Calculated properties

With r²SCAN, we obtain for Na2Sr2Ir2O9 in P321 a net magnetization of 0.00 μB/atom.
Calculations on Rb2AgBi in Cmcm with r²SCAN yield a net magnetization of 0.00 μB/atom.
Calculations on LiAgAl2S4 in Pc with GGA-PBE yield a net magnetization of 0.00 μB/atom.
With r²SCAN, we obtain for lanthanum(III) iodide in P-62m a net magnetization of 0.00 μB/atom.
With GGA-PBE, we obtain for W4ZnB4 in Immm a net magnetization of 0.00 μB/atom.
With GGA-PBE, we obtain for Ta2Ni in P6_222 a net magnetization of 0.00 μB/atom.
With GGA-PBE, we obtain for MgTi2VO6 in R3 a net magnetization of 0.00 μB/atom.
With r2SCAN+U, we obtain for GaV5O10 in P-1 a net magnetization of 0.50 μB/atom.